Calculated properties

- InN(0001)-(2×2)-In_ad, clean surface, reaction PH3(g) → PH2* + H* (dissociative adsorption; PH2 goes to the In rest atom and H to the In adatom) at an adatom and the nearest rest atom (bare In and bare In), in-plane supercell area 1.30 nm²: transition-state theory on HSE06-D3(BJ)//r²SCAN+rVV10 (remark: r2SCAN+rVV10 missed its lab check on barriers; its electronic state is in doubt; the surface has already gained unpaired spins) log10 of the rate constant of crossing the barrier in s⁻¹ (from the adsorbed state, 400 °C) 7.7, log10 of the rate constant of crossing the barrier in s⁻¹ (from the adsorbed state, 550 °C) 8.6, log10 of the rate constant of crossing the barrier in s⁻¹ (from the adsorbed state, 700 °C) 9.2
- rhombohedral perovskite AlLaO3, vacancy-mediated F diffusion on the O sublattice, path: the lowest for long-range travel, charge +3: hybrid DFT (HSE06) (remark: rough, as the host's stress is far from linear; the pair may not be bound; a rival form or path lies close; an unconfirmed saddle; not checked against measurements) migration volume (positive if pressure raises the barrier) 4.9 Å³, slope of the migration barrier with tensile biaxial strain in the (001) plane -80 meV/%, slope of the migration barrier with tensile strain under uniaxial stress along [100] (minimum over orientations) -44 meV/%, slope of the migration barrier with tensile strain under uniaxial stress along [100] (maximum over orientations) 7 meV/%